Computed values

C (space group Fd-3m), F on C's site, charge -2, spin 1/2, about Cs symmetry, nucleus: F with 1 C at 1.31 Å, part of the defect, 1.97 Å from the atom with the most spin by PBEsol on HSE06 geometries → integrated spin magnetization in the atom's Voronoi volume 0.067 electrons